DFT results

crystal & theory & remark & result \\
\hline
Mg transport along the Σ9 (114)[1-10] symmetric tilt GB in bcc Mo & DFT (PBEsol) & the same calculation in r2SCAN missed its lab check; may depend on the cell's width & total activation energy for diffusion along [1-10] 2.97 eV; activation energy difference relative to bulk diffusion, along the easiest direction -1.17 eV; minimum Q$_{gb}$ plus segregation energy, relative to lattice diffusion -2.24 eV \\
C diffusion along the Σ11 symmetric tilt grain boundary of fcc Cu with boundary plane (113) and tilt axis [1-10] & DFT (PBEsol) & the same calculation in r2SCAN missed its lab check & total activation energy for diffusion along [1-10] 1.43 eV; total activation energy for diffusion along [33-2] 1.49 eV; activation energy difference relative to bulk diffusion, along the easiest direction 0.23 eV; minimum Q$_{gb}$ plus segregation energy, relative to lattice diffusion -0.56 eV \\